Calculated properties

Q: What does N12 give for a neutral interstitial C atom in Fe5Hf [F-43m, No. 216] (Fe-rich limit, 24-atom supercell) (remark: doubtful: it includes the strain energy of another functional's geometry)?
A: The defect formation energy is 0.54 eV.

Q: What does r2SCAN give for a neutral vacant O site in Ruddlesden–Popper antiperovskite Li7O2Br3 (24-atom supercell, elemental reference states)?
A: The defect formation energy is 6.98 eV.

Q: What does PBEsol give for Hf2Ir [I4/mmm]?
A: The density of states within about 0.2 eV of the Fermi level is 0.641 states/eV per atom, the mean Fermi velocity is 4.057 10⁵ m/s, the shear modulus (Hill average) is 60.98 GPa, the Young's modulus (Hill average) is 164.2 GPa, the elastic constant C11 is 225.8 GPa and the elastic constant C12 is 174.6 GPa.

Task: estimate the BLYP result for a neutral interstitial H atom in AuPtK5O2 [P4/mmm, No. 123] (36-atom supercell, elemental reference states) (remark: doubtful: it includes the strain energy of another functional's geometry).
Answer: defect formation energy 0.18 eV